DFT results

Formula  Symmetry  Case  Functional  Remark  Result
Cu2Si2Th  I4/mmm, tetragonal  neutral point defect Cu_Si, 25-atom simulation cell  GGA-PBEsol  -  density of states within about 0.4 eV of the Fermi level 0.298 states/eV per atom
TiW2  Fmmm, orthorhombic  -  GGA-PBEsol  -  lattice constant a 3.140 Å; lattice constant b 4.491 Å; lattice constant c 13.35 Å; density 14.66 g/cm³; mean distance to the nearest neighbour 2.713 Å; shortest distance between two atoms 2.703 Å
GaN2Sc  P3m1, trigonal  (11-20) facet, film thickness 5.0 Å  LAK  -  electron affinity 2.79 eV
PaSb2  -  (100)-cut slab, approximately 9 Å thick, with P on the outermost Sb sites  r2SCAN meta-GGA  -  electron affinity 4.24 eV
HgMgS2  R3m, rhombohedral  -  HSEsol  -  calculated widest gap near the Fermi level 1.647 eV; calculated gap between filled and empty levels 1.647 eV
GaIn3S2Se2  Pm, monoclinic  -  HSE06@PBE  -  calculated widest gap near the Fermi level 2.250 eV; calculated gap between filled and empty levels 2.250 eV
Ge3N8Si3  Cc, monoclinic  point defect Al_Ge (site 1 of 3), 1 in every 6 substituted  r2SCAN meta-GGA  doubtful: it includes the strain energy of another functional's geometry  substitution energy -1.17 eV
CoO2Pt delafossite  -  (11-20) facet, film thickness 8.4 Å  LDA+U  -  work function 5.10 eV